Computed values

We ran r²SCAN+rVV10 on the reaction MoOF4 → MoOF3* + F* on clean (001) surface of C54-TiSi<sub>2</sub> (A = 1.57 nm² per cell) (remark: not checked against measurements; other bonds change too; the slab has a lower form) and found that its final-state energy with products adsorbed, relative to reactants at infinite separation is -5.68 eV.
When a Zn atom (bonded to 6 O; 3.81 Å from the defect) at an O vacancy (charge 0; the missing O was bonded to 2 Ga and 1 Zn; nearest metals Ga at 1.1 Å, Zn at 2.1 Å, Ga at 2.8 Å, Ga at 3.0 Å and Ga at 3.2 Å) in amorphous-phase InGaZnO<sub>4</sub> is calculated with HSE06 on r²SCAN geometries (remark: such values missed their lab check; a learned potential made the glass), the C_Q(⁶⁷Zn) is 9.6 MHz.
We ran RPBE//rev-vdW-DF2 on the surface reaction C<sub>2</sub>H<sub>6</sub>_ads → C<sub>2</sub>H<sub>5</sub>_ads + H_ads on single-crystal Mo(321) (remark: not checked against measurements) and found that its ΔE<sub>rxn</sub> (species adsorbed separately) is -0.73 eV.
When a 6-atom Au cluster on bare wurtzite ZnO(10-10) (lowest form found, unreacted with the surface) is calculated with rev-vdW-DF2 (remark: the same calculation in r2SCAN+rVV10 missed its lab check; a larger cell may hold a lower, longer shape), the E<sub>b</sub>/n relative to isolated adatoms (positive = attractive) is 1.07 eV, the ΔE for detaching one adatom to infinite separation on the surface is 1.71 eV, the E<sub>form</sub> per atom (vs. bulk metal) is 0.82 eV, the binding energy per atom relative to free atoms (positive = bound) is 2.55 eV, the energy to split into supported clusters of 4 and 2 atoms is 0.71 eV and the energy to split into supported clusters of 3 and 3 atoms is 2.02 eV.
When the reaction Si-N + NH3 → Si-NH2 + H-N of one molecule with one Si-N bond in hydrogenated amorphous silicon carbonitride (a-SiCN:H, 21 at.% H, Si<sub>46</sub>N<sub>32</sub>C<sub>26</sub>H<sub>28</sub> cell) (local environment of one typical 1.73 Å bond: 1 H, 2 N and 1 C around the attacked Si, 3 Si around the departing N, with angles of 123° and 126° to the bond at the latter) is calculated with r²SCAN+rVV10 (remark: barely checked against measurements; the glass is a bond-switching model; other bonds change too; this glass's gap and easiest reactions may be those of defects; probably about 0.2 eV too low, to judge by coupled cluster on molecules; includes the molecule's move from another atom, where it may react more easily; the attacked bond doesn't fully break), the reaction barrier measured from the molecule's most stable state beside the bond is 1.01 eV.
When an isolated neutral F–Rh atom pair (lowest state found, referenced to the free atoms) is calculated with scalar-relativistic ωB97M-V (remark: not checked against measurements), the potential energy of interaction with the atoms 0.5 Å apart is 804.3 eV, the potential energy of interaction with the atoms 0.6 Å apart is 431.5 eV, the potential energy of interaction with the atoms 0.7 Å apart is 239.4 eV, the potential energy of interaction with the atoms 0.8 Å apart is 139.2 eV, the potential energy of interaction with the atoms 0.9 Å apart is 83.33 eV and the potential energy of interaction with the atoms 1 Å apart is 49.81 eV.
When the complex formed by a carbon dopant on a silicon site and a nitrogen dopant on an oxygen site in α-quartz silica in P3<sub>2</sub>21 (charge 0, C1 symmetry, local vibrational mode: the 3rd highest of 4, in a phonon gap) is calculated with HSE06 at r²SCAN's lattice (remark: its lab check passed, but had no case like this; may lie within the host's longitudinal optical band), the harmonic vibrational frequency is 920 cm-1.
We ran r²SCAN-D4//ωB97X-D3(BJ) on the gas-phase abstraction Sc(MeCp)3 + H → Sc(cyclo[C(CH2)CHCHCHCH])(MeCp)2 + H2 (remark: the same calculation in ωB97M-V missed its lab check on activation energies) and found that its activation enthalpy at 298 K relative to the separated reactants on the doublet surface is -12.1 kJ mol⁻¹.
When CCHCHCCHO adsorbed on Rh(211) is calculated with r²SCAN+rVV10//rev-vdW-DF2 (remark: the same calculation in rev-vdW-DF2 missed its lab check; the slab's lower magnetic state isn't used), the formation energy (gas-phase references: CH<sub>4</sub>, H<sub>2</sub>O, H<sub>2</sub>) is 5.20 eV.
When the conversion of adsorbed Cu(acac)2 and adsorbed O to adsorbed Cu(CH<sub>3</sub>C(O)CHC(CH<sub>2</sub>)O)(acac) and adsorbed OH on Cu(111) (acac: acetylacetonate) is calculated with harmonic transition-state theory on optB88-vdW//rev-vdW-DF2 (remark: the same calculation in rev-vdW-DF2 missed its lab check on barriers; the barrier may be too low, as DFT didn't follow the whole path), the 300 °C reverse rate constant per site at unit coverages, log10(k/s⁻¹) is 6.7.
When the reaction H2* + Cl* → HCl* + H* on Co/Si-terminated CoSi2(110) is calculated with rev-vdW-DF2 (remark: not checked against measurements), the ΔE<sub>rxn</sub> (species adsorbed separately) is 0.96 eV.
We ran HSE06 on a tantalum interstitial defect in β-silicon nitride (charge +3, spin 1, about S6 symmetry, nucleus: Si with 4 N at 1.73 to 1.75 Å, 5.77 Å from the atom with the most spin, mean of 6 alike) (remark: the isotropic part lacks core polarization) and found that its weakest principal silicon-29 hyperfine coupling is -0.25 MHz, its ²⁹Si A-tensor principal component of second-largest magnitude is -0.29 MHz and its largest-magnitude principal component of A(²⁹Si) is -0.57 MHz.
When gaseous CuCp(NMe3) (name: (cyclopentadienyl)(trimethylamine)copper) is calculated with r²SCAN-D4//ωB97X-D3(BJ) (remark: not checked against measurements; the ion is at best metastable; a dipole-bound anion wouldn't show in this basis), the adiabatic electron affinity (anion is a weakly bound complex of fragments) is -0.56 eV.
We ran PBE0-D3(BJ)/SMD//B3LYP-D4 with no outer waters on the reaction [AlF<sub>4</sub>(H<sub>2</sub>O)<sub>2</sub>]⁻ + F⁻ ⇌ [AlF<sub>5</sub>(H<sub>2</sub>O)]²⁻ + H<sub>2</sub>O in aqueous solution (remark: the same calculation in ωB97M-V/SMD missed its lab check; the method's mean absolute error on like measurements is 8.8 log units) and found that its log stability constant (log₁₀ K) at 25 °C is 10.2.
We ran r²SCAN on an O atom (bonded to 1 Ga and 3 Zn; 3.48 Å from the defect) at an O vacancy holding two H (charge +2; as one H on metal and a hydroxyl; the missing O was bonded to 2 Ga and 1 Zn; nearest metals Ga at 1.4 Å, Zn at 1.9 Å, Ga at 2.3 Å, Zn at 3.6 Å and Zn at 3.6 Å) in amorphous Ga-Zn oxide (Ga:Zn = 1:5) (remark: not checked against measurements; a learned potential made the glass; includes a lasting rearrangement of the glass; without the cell's charged background, about 0.2 eV higher per unit of positive charge; with the core hole its sign may differ) and found that its initial-state O 1s core-level binding energy shift relative to the O average in the defect-free film is 0.28 eV and its O 1s binding energy shift without final-state effects, relative to the same atom in the absence of the defect is 0.02 eV.
We ran BEEF-vdW on rev-vdW-DF2 geometries on an ordered monolayer of the carboxylic acid C3H6O2 (R-COOH → RCOO* + ½ H2, R = ethyl) on clean tungsten (110) surface (remark: not checked against measurements; a small difference, which magnifies errors; at one density or more, a carboxylate has bent over, and binds through its carbon too) and found that its reaction energy ΔE<sub>r</sub> per molecule inserted into the monolayer (from 3.54 to 4.04 molecules/nm², negative if downhill) is -3.9 eV.
When a free-standing ZrO<sub>2</sub> slab (parent phase: tetragonal P42/nmc, orientation: (001), cation layers: 6) (hkl in the 3.6 × 3.6 × 5.2 Å cell setting, 2 NH<sub>3</sub>/26 Å² adsorbed on each face) is calculated with one-shot HSE06 on r²SCAN+rVV10 orbitals and geometries (remark: not checked against measurements), the parent bulk phase energy with the monoclinic (P21/c) bulk set to zero is 96.6 meV per cation.
We ran ωB97M-V/C-PCM//B3LYP-D4 on aqueous Si–N bond cleavage in Si(OH)<sub>3</sub>-N(SiH<sub>3</sub>)<sub>2</sub> (Si3N4 cluster model) by H2O with the assistance of NH<sub>3</sub> (plus 3 explicit H2O, etchant conc. 1 M, proceeding associatively) (remark: this method missed its lab check) and found that its G(reactant complex) − G(separated reactants) at 25 °C is 18.0 kJ mol⁻¹, its ΔG<sub>TS1</sub> referenced to the separate reactants (Si–O bond making and H transfer, T = 25 °C) is 62.5 kJ mol⁻¹, its free energy of the adduct intermediate relative to the isolated reactants at 25 °C is 48.0 kJ mol⁻¹, its ΔG<sub>TS2</sub> (Si-N breaking + H transfer, T = 25 °C, relative to the free reactants) is 80.0 kJ mol⁻¹ and its free energy of the product complex with respect to the isolated reactants at 25 °C is 11.3 kJ mol⁻¹.
When an iron dopant on a titanium site in rutile (titanium dioxide) (charge +1, spin 3/2, about C2v symmetry, nucleus: O with 3 Ti at 1.93 to 1.98 Å, 3.49 Å from the atom with the most spin, mean of 2 alike) is calculated with PBEsol on HSE06 geometries (remark: this charge is never the stable one; the ground state is unsure), the a<sub>iso</sub>(¹⁷O) is -0.66 MHz, the anisotropic part b of the ¹⁷O hyperfine interaction (A∥ = a<sub>iso</sub> + 2b) is -0.48 MHz, the quadrupolar coupling constant χ of oxygen-17 is 0.98 MHz and the spin density integrated over the atom's Voronoi cell is 0.013 electrons.
We ran r²SCAN ΔSCF on HSE06 geometries on an O atom (bonded to 2 Si at 1.59 to 1.79 Å with an angle of 134°; 2.3 Å from the defect's centre; 4.1 Å into the amorphous SiO2 from the interface) at interstitial H (charge -1; 5.2 Å into the amorphous SiO2 from the interface) in a stack of monoclinic HfO2(001) on amorphous SiO2 (remark: atoms' shifts narrowly missed their lab check; one small model of the interface) and found that its O 1s binding energy shift with respect to the same atom without the defect is -2.62 eV.
We ran r²SCAN ΔSCF on r²SCAN+rVV10 geometries on a C atom (in C2H5; bonded to 3 H and C) of reacted AlEt3 (split into C4H10AlCl (with Cl from the slab, with no bond to the surface) and C2H5 (on Si)) on Si(100)-(2×1) with the dangling bond of every dimer atom saturated by one Cl (at a coverage of 0.85/nm²) (remark: not checked against measurements; other products may be lower) and found that its C 1s binding energy shift relative to C bonded to 3 H and C in gas-phase AlEt3 is -0.85 eV, its initial-state part of the C 1s shift (relative to C bonded to 3 H and C in gaseous AlEt3) is 0.83 eV and its final-state (screening) part of the C 1s shift (relative to C bonded to 3 H and C in gaseous AlEt3) is -1.68 eV.
When a (Mg_Zn)₂ complex at the 180° domain wall lying in the (21-30) plane of wurtzite ZnO (IDB*-type boundary kinked every 2½ cells, advancing by displacement of its kinks, defect in the 0 charge state occupying (0.333, 0.667, 0) and (-0.333, 0.333, -0.5) of the non-polar parent structure's cell, 89 Å² of wall per defect) is calculated with PBEsol on r²SCAN+rVV10 geometries (remark: not checked against measurements), the overall barrier to wall passage through the defect, lower-barrier direction is 0.504 eV, the E<sub>a</sub> for domain-wall motion past the defect (overall, hard direction) is 0.504 eV and the barrier to domain-wall motion in the defect-free reference, same wall area is 0.482 eV.
When a C atom (bonded to O, and to Hf of the surface) of intact adsorbed CO on hydroxylated (-111) face of monoclinic-phase HfO<sub>2</sub> bearing 2.3 terminal and 2.3 bridging OH groups per square nanometer (at a coverage of 0.76/nm²) is calculated with r²SCAN+rVV10, the bond length d(C-O) is 1.12 Å, the d(C–Hf_surf) is 2.54 Å and the height along the surface normal, measured from the adsorbate-free slab's topmost heavy atom is 0.6 Å.
When MoO2Cl2 adsorbed on a full inhibitor layer of trimethoxy(propyl)silane (bound by Si(nPr)(OMe)3 → SiC6H15O3* + ½ H2; 1.8 per nm²) on pristine Pt(111) (A = 1.67 nm² per cell) is calculated with transition-state theory on optB88-vdW//r²SCAN+rVV10 (remark: not checked against measurements; with estimated vibrations), the molecular desorption activation energy from the local Arrhenius slope at 400 °C is 0.48 eV, the log10 k<sub>des</sub> (k<sub>des</sub> in s⁻¹) for desorption of the intact molecule at 250 °C is 11.8 and the log10 k<sub>des</sub> (k<sub>des</sub> in s⁻¹) for desorption of the intact molecule at 400 °C is 12.9.
We ran TASK on r²SCAN+rVV10 geometries on the Mo/o-Hf<sub>0.5</sub>Zr<sub>0.5</sub>O<sub>2</sub>/Mo stack in short circuit ((001)-oriented Pca2_1 film, (110)-oriented metal) (8 cation planes thick, ordered alloy, bcc Mo strained to fit the film, abrupt single-domain model, polarization counted from cubic fluorite, with 1 O added for each outermost cation at its top interface, at the top electrode) (remark: the same calculation in r2SCAN+rVV10 missed its lab check; includes any change in the interface's bonding) and found that its Φ<sub>n</sub>(P away from electrode) − Φ<sub>n</sub>(P toward electrode) is 0.48 eV.
We ran rev-vdW-DF2 on r²SCAN+rVV10 geometries on the reaction Si-C + HF → Si-F + H-C of one molecule with one Si-C bond in amorphous SiOCN with 11 at.% H (Si<sub>40</sub>O<sub>40</sub>N<sub>18</sub>C<sub>10</sub>H<sub>14</sub> model) (for one 1.98 Å Si–C bond selected for low product energy, attacked Si coordinated by 3 O and 1 C, leaving C by 2 H and 2 Si, at 101°, 102° and 140° to the breaking bond) (remark: barely checked against measurements; the glass is a bond-switching model; probably about 0.2 eV too low, to judge by coupled cluster on molecules) and found that its energy of the activated complex relative to the free gas and the bare glass is 0.98 eV and its reaction barrier measured from the molecule's most stable state beside the bond is 1.48 eV.
When heavily B-doped 4H-SiC (P6_3mc) with 6.25% substitution on the Si sublattice (3.0×10²¹ cm⁻³) (periodic neutral impurity centers of 3m symmetry, hexagonal site with a first shell of 4 C, pristine r2SCAN lattice vectors, non-SOC calculation) is calculated with r²SCAN (remark: not checked against measurements), the calculated forbidden energy gap of the dopant-free host is 2.605 eV.
When gaseous CoMe(CO) (name: carbonyl(methyl)cobalt) is calculated with ωB97X-D3(BJ), the ZPE is 1.150 eV, the minimum harmonic frequency ω<sub>min</sub> is 7 cm-1 and the max. harmonic vib. freq. is 3082 cm-1.
We ran HSE06 on Fe on La's site next to a vacancy of La in hexagonal La2O3 in P-3m1 (in the lowest form on its migration path) (remark: a rival form or path lies close; the supercell may bias an open shell's anisotropy; not checked against measurements) and found that its lowest of the three principal elastic dipole components, charge -3, Fermi level pinned to the VBM (positive = lattice dilation) is -3.8 eV, its elastic dipole tensor, middle principal component, q = -3, E<sub>F</sub> at VBM, positive if the defect expands the lattice is 0.5 eV and its largest principal elastic dipole component, q = -3, Fermi level referenced to and set at the VBM (positive sign for lattice dilation) is 3.4 eV.
When wurtzite AlN alloyed with Y at 16.7% of the cation sites ((0001) film, -2% epitaxial strain, one Al<sub>40</sub>Y<sub>8</sub>N<sub>48</sub> SQS supercell) is calculated with r²SCAN+rVV10, the mean Z*<sub>⊥</sub>(Al), perpendicular to c is 2.56 e, the mean c-axis Born effective charge of Al is 2.68 e, the mean Z*<sub>⊥</sub>(Y), perpendicular to c is 3.27 e, the mean c-axis Born effective charge of Y is 3.38 e, the mean Z*<sub>⊥</sub>(N), perpendicular to c is -2.68 e and the mean c-axis Born effective charge of N is -2.80 e.
We ran PW6B95-D3(BJ)//ωB97X-D3(BJ) on the ligand redistribution SiHCl₃(g) + AlCl₃(g) → SiCl₄(g) + AlHCl₂(g) (remark: not checked against measurements) and found that its ΔH<sub>rxn</sub> at 298 K is 58.1 kJ mol⁻¹.
We ran r²SCAN ΔSCF on HSE06 geometries on a Zr atom (bonded to 1 H at 1.89 Å and 6 O at 2.08 to 2.33 Å; bonded to the added H; 1.6 Å into the amorphous ZrO2 from the interface) at interstitial H (charge -1; 0.3 Å into the amorphous ZrO2 from the interface) in a stack of amorphous ZrO<sub>2</sub> on an amorphous Al<sub>2</sub>O<sub>3</sub> substrate (remark: atoms' shifts narrowly missed their lab check; one small model of the interface) and found that its zirconium 3d binding energy minus its average over the interior of the amorphous ZrO<sub>2</sub> lacking the defect is -0.47 eV.